{"compound": "sylvanite (AgAuTe4)", "method": "LAK", "ΔHf [eV per atom]": -0.10}
{"compound": "Cd2SiO4", "space_group": "Fddd", "method": "vdW-DF3-opt2", "ΔHf [eV per atom]": -1.98}